First-principles data

We ran r2SCAN+rVV10 on the (110) surface of Y5Ir4Ni [P4/mmm] (7.1 Å film) and found that its mean density of states in a window of roughly ±0.2 eV centred on E$_{F}$ is 0.549 states/eV per atom.
We ran Stillinger-Weber (force field) on rhombohedral Cd$_{2}$Hg$_{3}$S$_{2}$Te$_{3}$ [R3m, no. 160] and found that its compression modulus is 48 GPa.
We ran DFT-r2SCAN on orthorhombic MgPb$_{2}$Sn$_{2}$Se$_{5}$ [Imm2, no. 44] (remark: doubtful: the gap is so narrow that the bands may be inverted) and found that its electron effective mass is 0.19 m₀.
When the (100) surface of tetragonal Ta$_{2}$NbW$_{5}$ [I4/mmm, no. 139] (t$_{film}$ = 11.3 Å) is calculated with DFT-HSE06 (remark: doubtful: it includes the strain energy of another functional's geometry), the specific surface energy is 3.4 J/m^2.
When CuSnBiTe3 [P21/m] is calculated with DFT-HSE06, the mean density of states in a window of roughly ±0.4 eV centred on E$_{F}$ is 0.158 states/eV per atom.
When tetragonal Sr$_{4}$BiTe$_{2}$Br [I4/mmm, no. 139] is calculated with MACE-MPA-0+D3(BJ) (machine-learned potential), the formation energy from the elements is -1.6 eV/atom.
When MoSi2-type Au$_{2}$Al is calculated with vdW-DF (remark: doubtful: it includes the strain energy of another functional's geometry), the formation energy from the elements is -0.2 eV/atom. Experiment gives Au2Al (γ) a formation enthalpy of -104.7 kJ/mol.
When NiFe [I41/amd] is calculated with DFT-PBEsol, the formation energy from the elements is 0.0 eV/atom.
We ran DFT-r2SCAN on substitutional vanadium on the chromium site in monoclinic cobaltous chromate [C2/c, no. 15] (substitution level 1/6) (remark: doubtful: the cells may be in different spin or electronic states, so their differences needn't come from the stated change) and found that its net spin magnetic moment per cell is 11 μB and its max. atomic spin moment m$_{s}$ is 2.568 μB.
When the neutral sulfur self-interstitial (S$_{i}$) in trigonal Hf$_{2}$ZrS$_{4}$Se$_{2}$ [P3m1, no. 156] (36-atom host supercell) is calculated with DFT (LDA), the calculated width of the largest electronic gap close to E$_{F}$ is 0.489 eV and the calculated ε(lowest unoccupied) − ε(highest occupied) is 0.489 eV.
When a neutral Ca-on-Ga antisite in BaCaPt2Ga2 [P-3m1] (24-atom cell, from the pure elements) is calculated with OFR2 (remark: doubtful: it includes the strain energy of another functional's geometry), the formation enthalpy is 0.9 eV.
We ran DFT-HSE06 on substitutional hydrogen on the oxygen site (H$_{O}$) (next to 1 Ga and 2 Sc) in monoclinic ScGaO$_{3}$ [C2/c, no. 15] (substitution level 1/24) and found that its calculated width of the largest electronic gap close to E$_{F}$ is 3.870 eV, its calculated ε(lowest unoccupied) − ε(highest occupied) is 1.240 eV, its net spin magnetic moment per cell is 1 μB and its max. atomic spin moment m$_{s}$ is 0.125 μB.
When the (001) surface of ReAl12 [Im-3] (7.5 Å film) is calculated with DFT (LDA) (remark: doubtful), the work function Φ is 3.9 eV.
We ran DFT-PBEsol on substitutional strontium on the calcium site (Sr$_{Ca}$) in tetragonal CaRu$_{2}$P$_{2}$ [I4/mmm, no. 139] (substitution level 1/5) and found that its ΔE$_{sub}$ is 0.3 eV.
When neutral germanium on the tin site (Ge$_{Sn}$) in tetragonal AgSn$_{2}$GeAs$_{4}$ [I$\bar{4}$2m, no. 121] (pure-element reservoirs, 32-atom supercell) is calculated with AM05 (remark: doubtful: it includes the strain energy of another functional's geometry), the formation enthalpy is 0.2 eV.
We ran DFT-HSE06 on a neutral Ca vacancy in CaPd2GeSi [P4/nmm] (30-atom cell) and found that its mean density of states in a window of roughly ±0.4 eV centred on E$_{F}$ is 0.393 states/eV per atom.
When substitutional vanadium on the arsenic site (6-fold site) in α-arsenic(III) telluride (substitution level 1/12) is calculated with DSH, the net spin magnetic moment per cell is 2 μB and the max. atomic spin moment m$_{s}$ is 2.108 μB.
When a neutral missing tantalum atom (V$_{Ta}$) in trigonal TaMo$_{2}$ [P$\bar{3}$m1, no. 164] (36-atom host supercell) is calculated with DFT-PBEsol, the mean density of states in a window of roughly ±0.4 eV centred on E$_{F}$ is 0.642 states/eV per atom.
When hexagonal Ta$_{2}$Ni$_{3}$Zn [P6$_{3}$/mmc, no. 194] is calculated with SevenNet-0 (machine-learned potential), the G$_{H}$ is 29.52 GPa, the E$_{Hill}$ is 84.01 GPa, the second-order elastic constant C$_{11}$ is 256.0 GPa, the second-order elastic constant C$_{12}$ is 164.7 GPa, the second-order elastic constant C$_{13}$ is 132.7 GPa and the second-order elastic constant C$_{33}$ is 267.2 GPa.
We ran DFT (LDA) on tetragonal PdAuIn$_{2}$ [P4/mmm, no. 123] (remark: doubtful: it includes the strain energy of another functional's geometry) and found that its formation energy from the elements is -0.3 eV/atom.
We ran DFT-r2SCAN on N substituting for O (next to 1 Ir and 1 W) in NbWIrO9 [P3] (1 in 27) and found that its ΔE$_{sub}$ is 3.1 eV.
We ran r2SCAN+D3(BJ) on the (010) surface of orthorhombic gallium orthotantalate [Pbcn, no. 60] (t$_{film}$ = 11.6 Å) and found that its calculated lowest direct band-gap energy E$_{dir}$ is 3.819 eV.
When tetragonal SrPd$_{2}$InSi [P4/nmm, no. 129] is calculated with DFT-r2SCAN, the mean density of states in a window of roughly ±0.2 eV centred on E$_{F}$ is 0.547 states/eV per atom.
We ran DFT (LDA) on tetragonal ZrTi$_{3}$N$_{4}$ [I4/mmm, no. 139] and found that its mean density of states in a window of roughly ±0.2 eV centred on E$_{F}$ is 0.418 states/eV per atom.